DFT results

Crystal & Case & Theory & Remark & Intrinsic-atomic-orbital (IAO) charge of O (ground state) [e] \\
\hline
Si(111)–SiO2 interface & O atom (bonded to 2 Si at 1.61 to 1.62 Å with an angle of 124°; 3.4 Å from the defect's centre; 5.8 Å into the amorphous SiO2 from the interface) at an O vacancy (charge 0; 2.5 Å into the amorphous SiO2 from the interface) in a stack & HSE & one small model of the interface & -0.91 \\
amorphous HfO2 film on amorphous In3GaZn2O8 & O atom (bonded to 2 Zn at 1.97 to 2.04 Å, 1 Hf at 2.09 Å and 1 In at 2.17 Å; 2.1 Å from the defect's centre; 1.2 Å into the amorphous In3GaZn2O8 from the interface) at an O vacancy with added NH (charge +6; 0.7 Å into the amorphous In3GaZn2O8 from the interface) in a stack & HSE & one small model of the interface; includes a wider rearrangement of the stack; atoms move off their sites; the passivant doesn't stay bonded at the defect; a lower structure may be missing & -1.07 \\